PET-OMat-S+D3(BJ) (machine-learned potential) gives Sr2ZrTiO6 [Fm-3m] ((111) biaxial strain, ε = +2%) a strain energy of 9.812 meV/atom and a mean in-plane stress (negative in compression) of 5.887 GPa. PET-MAD-S 1.6 (machine-learned potential) predicts that Sr2PbTi3O9 [P4/mmm] (+1% biaxial strain parallel to (001), zero out-of-plane strain) has a strain energy of 3.110 meV/atom and a mean in-plane stress (negative in compression) of 4.050 GPa. SevenNet-l3i5 (machine-learned potential) gives Ba2SrTi3O9 [Cmmm] (+3% biaxial strain in the (001) plane, other dimensions held) a strain energy of 25.52 meV/atom and a mean in-plane stress (negative in compression) of 9.880 GPa. PET-OMAD-S (machine-learned potential) gives RbW2O6 [Fd-3m] (+0.8% biaxial strain in the (001) plane) a strain energy of 1.478 meV/atom and a mean in-plane stress (negative in compression) of 1.889 GPa.